revPBE+D3 gives zinc blende boron phosphide (space group F-43m, cubic) an elastic constant C33 of 358 GPa, an elastic constant C44 of 201 GPa and an elastic constant C66 of 201 GPa. When it is measured, the C44 is 160 GPa (zincblende, 298 K, Brillouin scattering).

rev-vdW-DF2 gives cubic barium fluoride an elastic constant C33 of 91.1 GPa, an elastic constant C44 of 24.6 GPa and an elastic constant C66 of 24.6 GPa. In the lab, it shows a C44 of 25.3 GPa (frankdicksonite, single crystal, 298 K).